Calculations on a shorted capacitor of wurtzite AlN (0001) between Nb(111) electrodes (8 cation planes thick, bcc Nb strained to fit the film, abrupt single-domain model, at the interface that the polarization points away from) with r2SCAN+rVV10 (remark: not checked against measurements; an electrode reconstructed) yield a N(film)–Nb(electrode) contacts per unit interface area of 17.2 per nm², a shortest N(film)–Nb(electrode) distance of 2.03 Å, a mean interfacial bond length between film N and electrode Nb of 2.36 Å, an Al(film)–Nb(electrode) contacts per unit interface area of 22.3 per nm², a shortest Al(film)–Nb(electrode) distance of 2.52 Å and a mean interfacial bond length between film Al and electrode Nb of 3.06 Å.